Crystal & Symmetry & Case & Theory & Ionization potential [eV] \\
\hline
orthorhombic Br3 In1 Mg1 & Pnma, orthorhombic & (010) surface, 5.9 Å thick layer & r2SCAN+rVV10 & 6.51 \\
rhombohedral Ga1 Hg1 Sb1 Te1 & R3m, rhombohedral & (11$\bar{2}$0) surface, 4.4 Å thick layer & GGA-PBEsol & 5.02 \\
monoclinic Ca1 O5 Te1 Zn1 & C2/c, monoclinic & (010) surface, 9.2 Å thick layer & HSE & 7.10 \\
monoclinic Br2 Cd1 I2 Pb1 & C2/m, monoclinic & isolated sheet, 3-layer & r2SCAN+rVV10 & 6.70 \\